Relaxed structures from a DFT study of an ordered monolayer of the amine C18H39N (R-NH2 → RNH2*, R = octadecyl) on bare Au(111)

They can include metastable forms, forms that only their symmetry keeps from distorting, and reference structures, such as a clean host or a free molecule. Many lattices were held, and may come from another functional. Learned potentials proposed many of the starting structures, and made any amorphous part.

A slab (28 Au, 36 C, 78 H and 2 N atoms), relaxed in rev-vdW-DF2 with the first 14 atoms held:
144
Lattice="-7.2484 2.5109 0 -5.7987 -5.0219 0 0 0 54" pbc="T T F"
Au -8.698 -3.348 1
Au -5.799 -3.348 1
Au -10.148 -0.837 1
Au -7.248 -0.837 1
Au -4.349 -0.837 1
Au -1.45 -0.837 1
Au -5.799 1.674 1
Au -7.248 -4.185 3.367
Au -11.598 -1.674 3.367
Au -8.698 -1.674 3.367
Au -5.799 -1.674 3.367
Au -2.899 -1.674 3.367
Au -7.248 0.837 3.367
Au -4.349 0.837 3.367
Au -10.135 -2.537 5.741
Au -8.691 -0.022 5.714
Au -5.789 -0.028 5.732
Au -2.884 -0.025 5.74
Au -7.233 -2.557 5.775
Au -4.343 -2.543 5.775
Au -7.236 2.494 5.794
Au -7.242 -0.858 8.124
Au -8.717 -3.396 8.217
Au -5.822 -3.41 8.204
Au -10.1 -0.902 8.172
Au -4.317 -0.861 8.16
Au -1.468 -0.909 8.202
Au -5.779 1.608 8.192
H -4.457 -3.007 10.435
N -5.475 -3.146 10.452
H -6.196 0.097 10.71
H -5.901 -2.238 10.754
H -12.554 -2.629 11.071
H -6.91 -4.419 11.293
H -7.586 -0.569 11.26
C -5.828 -4.221 11.392
N -6.573 -0.544 11.421
H -4.455 0.975 12.2
H -3.647 -2.774 12.348
H -4.177 -0.697 12.694
C -5.47 -3.852 12.834
H -10.633 -1.947 12.806
C -6.251 -0.079 12.777
C -4.761 0.208 12.941
H -6.061 -2.965 13.13
C -11.233 -1.05 13.05
H -6.821 0.828 13.062
H -5.789 -4.669 13.508
H -6.553 -0.865 13.495
H -8.526 -3.115 13.844
H -9.233 0.644 13.94
H -2.31 0.266 14.342
H -8.803 -0.991 14.447
C -4.437 0.686 14.358
C -3.681 -3.092 14.471
C -8.784 -3.911 14.572
H -5.101 1.533 14.616
H -4.35 -2.248 14.723
C -9.481 -0.147 14.675
H -4.69 -0.115 15.08
H -11.18 -1.383 15.193
H -6.862 -2.108 15.524
H -7.562 1.668 15.586
H -6.378 -3.731 16.015
C -8.523 -3.413 15.996
H -7.069 0.048 16.083
C -9.212 0.363 16.089
C -7.096 -2.92 16.24
H -9.235 -2.6 16.232
H -2.676 -1.333 16.322
C -7.786 0.859 16.31
H -2.955 0.796 16.713
H -9.435 -0.443 16.816
H -5.234 -1.072 17.196
H -11.723 -2.308 17.254
H -4.714 -2.689 17.67
C -6.864 -2.417 17.666
H -5.399 1.097 17.724
C -7.547 1.367 17.731
C -5.446 -1.894 17.908
H -7.594 -1.618 17.897
H -1.029 -0.345 17.961
C -6.132 1.89 17.965
H -7.079 -3.233 18.383
H -7.761 0.553 18.451
H -10.099 -1.261 18.93
H -3.607 -0.023 18.87
H -3.058 -1.638 19.32
C -5.212 -1.399 19.336
H -9.545 -2.875 19.375
C -11.698 -2.641 19.393
H -5.193 -4.37 19.638
C -10.29 -2.097 19.631
C -3.801 -0.858 19.572
H -5.953 -0.613 19.578
H -5.41 -2.225 20.047
H -6.095 1.551 20.101
H -7.777 -4.001 20.547
H -8.469 -0.231 20.599
H -7.905 -1.842 21.044
H -1.41 -0.592 20.984
C -3.566 -0.377 21.005
C -10.058 -1.622 21.065
C -2.161 0.178 21.243
C -8.654 -1.068 21.301
H -10.808 -0.85 21.322
H -4.315 0.396 21.26
H -3.75 -1.214 21.707
H -10.242 -2.462 21.761
H -6.141 -2.973 22.231
H -6.833 0.798 22.224
H -5.575 -4.583 22.677
H -6.262 -0.811 22.663
C -8.411 -0.586 22.732
C -1.931 0.65 22.679
C -6.329 -3.814 22.928
H -8.482 -3.603 22.938
C -7 -0.034 22.937
H -9.156 0.19 22.99
H -8.59 -1.419 23.44
H -2.113 -0.193 23.374
H -10.946 -3.19 23.781
H -4.51 -1.953 23.908
H -4.566 0.225 24.204
C -6.107 -3.338 24.364
H -11.204 -1.057 24.351
C -6.708 0.459 24.355
C -5.287 1.006 24.504
C -4.701 -2.791 24.607
H -6.855 -2.561 24.614
H -7.438 1.242 24.632
H -6.3 -4.175 25.063
H -6.865 -0.367 25.075
H -2.806 -0.959 25.6
C -4.955 1.499 25.911
H -9.737 -3.099 25.96
C -4.459 -2.316 26.039
H -9.547 -0.093 26.047
H -11.46 -2.742 26.234
C -3.034 -1.811 26.263
H -5.185 -1.522 26.287
H -5.009 0.68 26.646
H -4.672 -3.145 26.739
H -2.875 -1.478 27.3
